First-principles data

revM06 gives a neutral P interstitial in Al7P4As3 (P1) (28-atom cell) (remark: doubtful: a hybrid seldom loses a moment, so this one has probably kept a false state from its start) a theoretical widest gap near the Fermi level of 1.370 eV, a theoretical gap between filled and empty levels of 0.000 eV, a net spin moment of the cell of 0.000 μB and a largest spin moment on one atom of 0.000 μB. r²SCAN gives an antimony-for-arsenic substitution (SbAs) in Al4P3As (P3m1) (1 of 4 replaced) a theoretical widest gap near the Fermi level of 1.544 eV and a theoretical gap between filled and empty levels of 1.544 eV. HSE06 gives Ta4Cr3 (P6/mmm) a formation energy of 0.40 eV per atom. r²SCAN gives Pd2Fe5MnTi8 (I4/mmm) (remark: doubtful) a net magnetic moment of 0.09 μB per atom. r²SCAN predicts that a nanosheet of CoTeBr (Pmmn) (1L) has a net magnetic moment of 0.04 μB per atom. r²SCAN+SOC gives a neutral bismuth monovacancy (VBi) in BiPdTi6 (Pm-3) (32-atom host supercell) a density of states within about 0.4 eV of the Fermi level of 1.149 states/eV per atom. r²SCAN predicts that CuCo (Pmma) has a density of states within about 0.4 eV of the Fermi level of 0.683 states/eV per atom, a spin polarisation near the Fermi level of -58.12 % and a largest spin moment on one atom of 1.931 μB. AM05 gives neutral interstitial fluorine (F_i) in OsCs2O2F4 (C2/m) (36-atom host supercell) (remark: doubtful) a net spin moment of the cell of 0.193 μB and a largest spin moment on one atom of 0.154 μB. TM gives substitutional platinum (PtSn) in alpha-Sn (1 of 32 replaced) (remark: doubtful: it includes the strain energy of another functional's geometry) a substitution energy of 0.71 eV. HISS predicts that In2Zr4N(001) (I4_1/amd) (slab thickness = 13.8 Å) has a theoretical band gap of 0.00 eV. optPBE-vdW gives neutral oxygen in an interstitial position (O_i) in AlCr2VB4 (Pmmm) (32-atom host supercell) a density of states within about 0.4 eV of the Fermi level of 0.368 states/eV per atom. r²SCAN gives La3NPBi(001) (P2_1/m) (slab thickness = 9.3 Å) an electron affinity of 2.62 eV. PBEsol gives the (11-20) surface of Ga3AlP3Sb (R3m) (6.0 Å film) an electron affinity of 5.00 eV. MGGAC predicts that NbNiCuAl (F-43m) has a density of states within about 0.2 eV of the Fermi level of 0.526 states/eV per atom and a mean Fermi velocity of 3.903 10⁵ m/s. r²SCAN gives CuRh5(110) (C2/m) (slab thickness = 13.6 Å) a mean distance to the nearest neighbour of 2.595 Å, a distance between the film's outermost nuclei of 12.29 Å and a shortest distance between two atoms of 2.536 Å. r²SCAN+D3(BJ) predicts that a sulfur-for-selenium substitution (SSe) (3-fold site) in BiSb5Se2Te7 (P3m1) (1 of 6 replaced) has a lattice constant a of 4.239 Å, a lattice constant c of 30.57 Å, a mean distance from the doped site to its 3 nearest neighbours of 2.707 Å and a change in volume per atom of -0.352 %. HSE06 gives the (100) surface of SrMgPdGe2 (I-4m2) (4.3 Å film) a work function of 2.91 eV. r²SCAN gives TaLaSrBaO6 (Cm) (remark: doubtful) a hole mass (harmonic mean over directions) of 3.322 m_e. WC predicts that SnTiZn2O6 (R3) has a volume of 10.9 Å³ per atom. SevenNet-l3i5 (machine-learned potential) predicts that Sn2Ag2Si3GeTe8 (C2/m) has a volume of 27.1 Å³ per atom. MGGAC gives neutral argon in an interstitial position (Ar_i) in Zr3MgC2 (P6_3/mmc) (36-atom host supercell) a density of states within about 0.4 eV of the Fermi level of 0.437 states/eV per atom. r²SCAN+D3(BJ) gives Sn4GaAl3Te4 (Pm) a shear modulus (Hill average) of 15.46 GPa, a Young's modulus (Hill average) of 38.95 GPa, a highest zone-centre vibration of the computed cell of 351.3 cm⁻¹, an energy of mixing from GaSnTe and AlSnTe in the R-3m structure of -1.346 meV/atom and a Poisson's ratio (Hill average) of 0.260. PBEsol predicts that AgSnSb (F-43m) has a lattice constant a of 6.735 Å, a density of 7.574 g/cm³, a mean distance to the nearest neighbour of 2.916 Å and a mean distance from Ag to its 8 nearest neighbours of 2.916 Å. HSE06 gives the (001) surface of CaTiF6 (Fm-3m) (4.1 Å film) a theoretical band gap of 6.85 eV.